DFT results

TaTi2ScO8 (I-4m2, tetragonal) by PBEsol -> effective mass of electrons 1.01 m_e
LiCuSc2Se4 (I-42m) by PET-OMat-S (machine-learned potential) (remark: without LO-TO splitting) -> highest phonon wavenumber at q = 0 (without LO–TO splitting) 301 1/cm